DFT results

DFT (r2SCAN) run on MnPdP in P31m, point defect Va_P[0] (9-fold site), 27-atom host supercell finished: mean density of states in a window of roughly ±0.4 eV centred on EF = 0.513 states/eV per atom, degree of spin polarisation around EF = -9.87 %, total spin moment per cell = 28.92 Bohr magnetons, largest single-site spin moment (m_max) = 3.377 Bohr magnetons
BEEF-vdW run on CaRh2GeP in I4mm finished: mean density of states in a window of roughly ±0.4 eV centred on EF = 0.534 states/eV per atom
DFT (PBEsol) run on Be2ZnCdSi4P8 in C2 finished: mean density of states in a window of roughly ±0.4 eV centred on EF = 0.118 states/eV per atom, formation energy referenced to the Ama2 phases of BeZnSi2P4 and BeCdSi2P4 = -0.069 meV per atom
DFT (r2SCAN) run on TiCoNiZn in I-4m2, Cu substituting for Co, 1 in 8 finished: mean density of states in a window of roughly ±0.4 eV centred on EF = 0.598 states/eV per atom